Computed values

Task: estimate the transition-state theory on rev-vdW-DF2//r2SCAN+rVV10 result for the reaction O-H* + WF6 → O-WF5* + HF at a full inhibitor layer of acetic acid (bound by AcOH + OH* → C2H3O2* + H2O; 3.4 per nm²) on amorphous SiO2 with 4.1 OH per nm² (1.45 nm² cell, gas at 10 Pa) (remark: not checked against measurements; one patch of a glass that a learned potential made; the slab has a lower form; with estimated vibrations).
Answer: log10 of the rate constant of the reaction from the adsorbed state in s⁻¹ (400 °C) -3.4